DFT results

Formula & Symmetry & System & Method & Result \\
\hline
Sb3Se2 & R-3m & - & DFT (PBEsol) & softest optical mode frequency at q = 0 (negative if unstable) 43.86 cm⁻¹ \\
InSbSSe2 & #156 & - & DFT (LDA) & softest optical mode frequency at q = 0 (negative if unstable) 43.91 cm⁻¹ \\
ordered FeSi0.5Ge0.5 & #123 & - & DFT (LDA) & softest optical mode frequency at q = 0 (negative if unstable) 195.0 cm⁻¹ \\
Cs2Hg3Pb2S8 & #2 & - & DFT (r2SCAN) & softest optical mode frequency at q = 0 (negative if unstable) 23.81 cm⁻¹ \\
NaLi2Ta3O6 & #8 & - & DFT (PBEsol) & softest optical mode frequency at q = 0 (negative if unstable) 163.2 cm⁻¹; ε∞ (isotropic average) 7.459; static refractive index n(0) averaged over directions 2.731 \\
CoCu5 & #123 & +0.75% [001] uniaxial strain & DFT (r2SCAN) & softest optical mode frequency at q = 0 (negative if unstable) 87.28 cm⁻¹ \\
Sn5ZnS3Se3 & #146 & - & MACE-MPA-0 (machine-learned potential) & softest optical mode frequency at q = 0 (negative if unstable) -45.45 cm⁻¹ \\
Ag5In & P-62m & - & DFT (PBEsol) & softest optical mode frequency at q = 0 (negative if unstable) 69.88 cm⁻¹; phonon-limited in-plane resistivity ρab at room temperature 5.314 μΩ-cm; c-axis ρe-ph at room temperature 3.470 μΩ-cm; electron-phonon interaction constant lambda 0.213; electron MFP at room temperature 24.97 nm \\